Computed values

[ωB97X-D3(BJ)] precomplex for the vapor-phase addition of HfI4 to cyclic OSiH2OSiH2OSiH2 forming Hf(OSiH2OSiH2OSiH2I)I3, singlet; second reactant: a molecular model of a siloxane ring of three Si; surface modeled: silica: Hf-I bond length (bond that breaks during the reaction) = 2.69 Å, Hf-I Mayer bond order (bond broken by the reaction) = 1.10, Si-O bond length (bond that breaks during the reaction) = 1.70 Å, Si-O Mayer bond order (bond broken by the reaction) = 0.86, Hf–O distance (bond formed in the reaction) = 2.32 Å, Mayer bond order of the Hf–O bond formed in the reaction = 0.29